Computed values

When Si-site B at the commensurate tetragonal MoSi₂(110)/TiN(111) heterointerface, Ti-terminated on the TiN side (1 solute per 0.71 nm², 4:9 surface unit cell match, twist angle 0.1°, TiN strain 0.9% and 0.6%) is calculated with RPBE (remark: the same calculation in r2SCAN missed its lab check; an idealized interface, with no sites tried inside the TiN; the conductor would break within itself first), the Rice-Wang change in work of separation per solute atom, solute on the MoSi₂ fracture surface (negative if embrittling) is 0.60 eV.
We ran transition-state theory with Eckart tunneling on r²SCAN-D4//ωB97X-D3(BJ) on the gas-phase protolysis Rh(CH2CHCH2)3 + N2H4 → Rh(CH2CHCH2)2(NH2NH) + CH3CHCH2 (remark: the same calculation in ωB97M-V missed its lab check on rates) and found that its common logarithm of the high-pressure limiting rate coefficient in cm³ molecule⁻¹ s⁻¹ at 100 °C is -20.2, its common logarithm of the high-pressure limiting rate coefficient in cm³ molecule⁻¹ s⁻¹ at 200 °C is -19.2, its common logarithm of the high-pressure limiting rate coefficient in cm³ molecule⁻¹ s⁻¹ at 300 °C is -18.4 and its common logarithm of the high-pressure limiting rate coefficient in cm³ molecule⁻¹ s⁻¹ at 400 °C is -17.8.
We ran transition-state theory on rev-vdW-DF2//r²SCAN+rVV10 on HfCl4 adsorbed on a full inhibitor layer of aniline (bound by aniline → C6H6N* + H*; 1.4 per nm²) on dried a-SiO₂ with strained, exposed Si sites and 1.4 free OH/nm² (surface cell area 1.45 nm², p = 10 Pa) (remark: not checked against measurements; one patch of a glass that a learned potential made; the slab has a lower form; with estimated vibrations) and found that its log10(equilibrium coverage) of the molecularly adsorbed species at 250 °C, as a fraction of sites and with reactions neglected is -5.2.
When GaAs (F-43m) (under a constant hydrostatic tension of 2 GPa, in shear on (111) along [11-2], other stresses relaxed, stress and strain counted from the hydrostatic state) is calculated with r²SCAN, the min. Ga-As distance at max. stress (neighbors defined at zero strain) is 2.46 Å and the max. Ga-As interatomic distance at max. stress (zero-strain neighbor list) is 2.60 Å.
We ran PBE0-D3(BJ)//ωB97X-D3(BJ) on the gas-phase dissociation InMe2(OtBu) → InMe(OtBu) + CH3 (remark: not checked against measurements) and found that its BDE(0 K) is 2.51 eV.
We ran CCSD(T)//ωB97X-D3(BJ) on the gas-phase ion-pair formation e⁻ + GaMe2(OMe) → GaMe(OMe)⁺ + CH3⁻ + e⁻ (remark: not checked against measurements) and found that its thermochemical onset at 0 K is 9.76 eV.
We ran rev-vdW-DF2 on CH3F adsorbed on Si-terminated C54-TiSi2(111) and found that its carbon–hydrogen bond length in the adsorbate is 1.10 Å and its carbon–fluorine bond length in the adsorbate is 1.40 Å.
We ran transition-state theory on optB88-vdW//r²SCAN+rVV10 on tetrakis(tert-butoxo)hafnium adsorbed on amorphous HfO2 with 6.7 OH per nm² (2.39 nm² cell) (remark: not checked against measurements; one patch of a glass that a learned potential made) and found that its k_B T² d ln k_des/dT for molecular desorption at 250 °C is 2.33 eV, its common logarithm of k_des in s⁻¹ for the molecularly adsorbed species leaving intact at 150 °C is -2.4, its common logarithm of k_des in s⁻¹ for the molecularly adsorbed species leaving intact at 250 °C is 3.0, its common logarithm of k_des in s⁻¹ for the molecularly adsorbed species leaving intact at 350 °C is 6.5 and its common logarithm of k_des in s⁻¹ for the molecularly adsorbed species leaving intact at 450 °C is 9.1.
We ran r²SCAN on near-interface O vacancy in Si₂N₂O/Si(001) (1.8 Å inside amorphous Si₂N₂O from interface 2, site with 2 bonds to Si, E_F set at E_V of Si, exchange with O₂ molecules) (remark: one site in one model; a lower state of another sort isn't counted; not checked against measurements) and found that its formation energy of the defect with charge q = +1 is 5.38 eV.
We ran CCSD(T)//ωB97X-D3(BJ) on the gas-phase ion-pair formation e⁻ + SiHEt3 → SiHEt2⁺ + C2H5⁻ + e⁻ (remark: not checked against measurements) and found that its thermochemical onset at 0 K is 10.48 eV.
We ran DD-PBE0 on HSE06 geometries on the N(C)-F(C) associate in 4H-SiC (P6₃mc, #186) (4H polytype, charge +1, spin 1/2, on the hexagonal site of C and the quasi-cubic site of C, about C1 symmetry, nucleus: C with 4 Si at 1.88 to 1.91 Å, 4.87 Å from the atom with the most spin) (remark: this charge is never the stable one) and found that its carbon-13 contact hyperfine coupling is 26.0 MHz, its dipolar ¹³C hyperfine coupling constant T (A∥ = a_iso + 2T) is 3.48 MHz and its Voronoi spin population of the atom is 0.033 electrons.
We ran r²SCAN+rVV10 on an antipolar o-ZrO₂ (211) film (Pbca, freestanding, 5 cation layers thick) (indexing cell 10.1 Å × 5.3 Å × 5.1 Å, H₂O uptake of 8 per 91 Å² per side) (remark: not checked against measurements) and found that its surface stress f along the 7.32 Å cell axis (f > 0 for tension) is 0.77 N/m, its surface stress perpendicular to the 7.32 Å cell edge (tensile positive) is -0.13 N/m and its magnitude of the surface stress f_xy (x along the 7.32 Å cell edge) is 0.17 N/m.
When Ge-substituted Pca2₁ ZrO₂, 6.25% of cation sites (0% biaxial strain relative to the polar phase's (001) plane, lowest-energy orientation for this phase, one Zr₃₀Ge₂O₆₄ SQS cell) is calculated with r²SCAN+rVV10, the volume/cation is 33.84 Å³ and the σ_∥ (mean in-plane stress, tensile positive) is 0.0 GPa.
When a short-circuited W(110)/Hf₀.₅Zr₀.₅O₂(001)/W(110) capacitor with a polar Pca2_1 film (8 cation planes thick, ordered alloy, bcc W strained to fit the film, single domain, polarization counted from cubic fluorite, with Si in place of all the outermost cations at its top interface) is calculated with PBEsol with a finer k-mesh on r²SCAN+rVV10 geometries (remark: not checked against measurements; an interface reacted), the energy difference between polarization states (up minus down) is 0.12 J m-2.
When Pd at an Ta site in a-Ta₄N₅ (averaged over sites) is calculated with RPBE on r²SCAN geometries (remark: not checked against measurements; a learned potential made the glass; some hops differ from the host atom's; only 2 sites gave a value; sites were chosen for an easy hop of the host's atom), the ΔE_a vs Ta self-diffusion, vacancy hop (barrier difference − binding) is 0.47 eV.
We ran transition-state theory on ωB97M-V//r²SCAN+rVV10 on the reaction O-H* + AlMe2(OiPr) → O-AlMe2* + iPrOH (AlMe2(OiPr) = isopropoxodimethylaluminium) at a full inhibitor layer of acetic acid (bound by AcOH + OH* → C2H3O2* + H2O; 5.4 per nm²), less one molecule per cell, on amorphous Al2O3 with 7.2 OH per nm² (1.11 nm² cell, gas at 10 Pa) (remark: not checked against measurements; one patch of a glass that a learned potential made; the reference layer relaxed to a lower form; the slab has a lower form; with estimated vibrations) and found that its log10(r_net / s⁻¹) per site at 150 °C, competing reactions neglected is -7.0, its log10(r_net / s⁻¹) per site at 250 °C, competing reactions neglected is -4.1 and its log10(r_net / s⁻¹) per site at 350 °C, competing reactions neglected is -4.1.
We ran r²SCAN+rVV10 on wurtzite GaN doped with 16.7% B on the cation sites ((0001) monodomain film, in-plane biaxial strain -2%, a single quasi-random Ga₄₀B₈N₄₈ configuration) (remark: not checked against measurements) and found that its C11 is 450 GPa, its C12 is 177 GPa, its C13 is 111 GPa, its C33 is 445 GPa and its C44 is 106 GPa.
We ran HSE06-D3//r²SCAN+rVV10 on ZrCl₄ on pristine cubic (bixbyite) Y₂O₃(111) (coverage 0.52 × 10¹⁴ cm⁻², molecular state) (remark: not checked against measurements) and found that its adsorption energy E_ads (negative = exothermic) is -4.20 eV.
When interstitial Na in 2H-MoS2 (P63/mmc) is calculated with DD-RSH-CAM + a hydrogenic model with r²SCAN's band mass (remark: a lower state may be missing; this method missed its lab check), the (+1/0) level relative to the valence band maximum is 1.38 eV and the (+1/0) level's depth below the conduction band minimum is 0.09 eV.
When Ge in place of one Si atom in the top plane of the Si-terminated ZrSi2(021) surface (axes c < a < b) is calculated with r²SCAN+rVV10 on rescaled rev-vdW-DF2 geometries (remark: the same calculation in rev-vdW-DF2 missed its lab check on pure metals), the substitution energy of Ge for Si relative to bulk Ge and bulk Si is -0.28 eV and the E_seg (vs. equivalent site 5.6 Å deep, negative when this site is preferred) is -0.40 eV.
When Zr₅Ni₄Al (P4/m, #83) (relaxed using the r2SCAN functional) is calculated with HSE06, the average carrier speed at the Fermi level is 3.47 ×10⁵ m/s.
When gaseous GeCl2(NEt2)⁻ (singlet, anion of: dichloro(diethylamido)germanium) is calculated with ωB97X-D3(BJ), the Hirshfeld charge q(Ge) is 0.09 e, the least positive chlorine partial atomic charge (Hirshfeld) is -0.38 e, the most positive Hirshfeld charge on a single Cl atom is -0.34 e and the sum of Hirshfeld atomic charges over the diethylamido ligand is -0.36 e.
When N-substituted o-Hf₀.₅Zr₀.₅O₂ (Pca2₁, polar) with N on 3.12% of anion sites and compensating vacancies on 1.56% of O sites (at zero stress, single quasirandom Hf₁₆Zr₁₆O₆₁N₂ supercell without domain walls, tensor axes: 1 long axis, 3 along P (P = 0 in fluorite)) is calculated with HSE06 (remark: not checked against measurements), the d33 is -0.9 pm/V, the d31 is -3.2 pm/V, the d32 is -1.9 pm/V, the d15 is -2.8 pm/V, the d24 is 6.5 pm/V and the effective piezoelectric coefficient d33,f of a clamped film along c is -2.41 pm/V.
When an In atom (with a share of the trapped electrons; neighbours O at 2.12, 2.17 and 2.63 Å; nearest metal Zn at 2.73 Å; 2.98 Å from the defect) at interstitial H (charge -1; as a hydroxyl; nearest metals In at 2.5 Å, Zn at 2.5 Å, In at 2.8 Å, Ga at 2.9 Å and In at 3.0 Å) in a-InGaZnO₄ at a low density of 4.75 g/cm³ is calculated with r²SCAN (remark: not checked against measurements; a learned potential made the glass; metals trap two of the electrons, and in HSE06 such forms are almost never as stable as charge +1; without the cell's charged background, about 0.2 eV higher per unit of positive charge; with the core hole its sign may differ), the initial-state contribution to the In 1s binding energy shift from the average over In atoms in the defect-free film is 0.36 eV and the In 1s binding energy shift in the initial-state approximation, relative to the same atom without the defect is 0.20 eV.